{"compound": "Ga3Ni2Ti3", "space_group": "P-62m, No. 189", "method": "r²SCAN", "remark": "metallic, and in good metals electrons carry most of the heat", "ratio of bulk modulus to shear modulus": 1.98, "longitudinal wave velocity [km s⁻¹]": 5.97, "transverse elastic wave velocity v_t [km s⁻¹]": 3.28, "average sound velocity [km s⁻¹]": 3.66, "θ_D [K]": 448, "lower limit of lattice thermal conductivity [W/m-K]": 1.2}
{"compound": "C8H2O3Cl2", "space_group": "C2/c", "method": "r2SCAN+rVV10", "average C Bader charge [e]": 0.44, "average H Bader charge [e]": 0.15, "average O Bader charge [e]": -1.16, "average Cl Bader charge [e]": -0.17}
{"compound": "Ge2IrTi6", "space_group": "P-62m, No. 189", "method": "r²SCAN", "volume per atom [Å3/atom]": 16.4}
{"compound": "Na2Ga2O2SeS", "space_group": "Pm", "method": "r²SCAN", "E_above_hull [meV atom⁻¹]": 9, "atomization energy per atom [eV per atom]": 3.94, "mass per unit volume [g/cm³]": 3.57}
{"compound": "Pd2Sc2Y", "space_group": "P4/mbm, No. 127", "method": "r²SCAN", "real part of the dielectric function at 633 nm": -3.8, "dielectric loss factor ε″ at 633 nm wavelength": 13}
{"compound": "AuLa2Pd3", "space_group": "Fmmm, No. 69", "method": "r²SCAN", "average volume of lanthanum atoms by Bader partitioning [Å³]": 21.6, "average volume of palladium atoms by Bader partitioning [Å³]": 23.2, "average volume of gold atoms by Bader partitioning [Å³]": 25.7}
{"compound": "Pd3AgZn4", "space_group": "Pmmm", "method": "r²SCAN", "σ_abs/V for a small spherical nanoparticle in water at λ = 400–700 nm [μm²/μm³]": 34, "σ_abs/V for a small spherical nanoparticle in water at λ = 700–1350 nm [μm²/μm³]": 2.4}
{"compound": "BaS8Ti4", "space_group": "R-3m, No. 166", "method": "r²SCAN", "shear modulus μ [GPa]": 27.1, "modulus of elasticity in tension [GPa]": 67.1, "Poisson ratio": 0.24, "mass per unit volume [g/cm³]": 3.10, "bulk modulus [GPa]": 40.5, "A^U": 2.0}
{"compound": "SrCaSn", "space_group": "P4/nmm", "method": "r²SCAN", "effective hole mass parallel to the ab plane [m0]": 0.67, "c-axis hole effective mass [m0]": 6.3}
{"compound": "C4H9Li2MoNO9", "space_group": "C2/m, No. 12", "method": "r2SCAN+U+rVV10", "valence-band separation E_v1 − E_v2 [eV]": 0.07}
{"compound": "Al2AuBa2", "space_group": "C2/c, No. 15", "method": "r²SCAN", "elastic stiffness constant C44 [GPa]": 6.7, "elastic stiffness constant C55 [GPa]": 17.1, "elastic stiffness constant C66 [GPa]": 14.6, "elastic stiffness constant C15 [GPa]": 13.8, "elastic stiffness constant C25 [GPa]": 12.2, "elastic stiffness constant C35 [GPa]": -13.8}
{"compound": "AgAu3Y2Zn4", "space_group": "P-4m2, No. 115", "method": "r²SCAN", "ΔH_f [eV per atom]": -0.51}
{"compound": "AmClF2", "space_group": "Cmcm, No. 63", "method": "r²SCAN", "magnetic moment [μB per atom]": 1.50}
{"compound": "Co5Ni", "space_group": "C2/m, No. 12", "method": "r²SCAN", "ΔH_f [eV per atom]": 0.01}
{"compound": "S2Sn3Te", "space_group": "Immm, No. 71", "method": "HSE06", "calculated band gap [eV]": 0.00}
{"compound": "double perovskite Ba2O6RuTm", "method": "r²SCAN", "ratio of bulk modulus to shear modulus": 1.69, "longitudinal wave velocity [km s⁻¹]": 6.10, "transverse elastic wave velocity v_t [km s⁻¹]": 3.51, "average sound velocity [km s⁻¹]": 3.89, "θ_D [K]": 478, "lower limit of lattice thermal conductivity [W/m-K]": 1.2}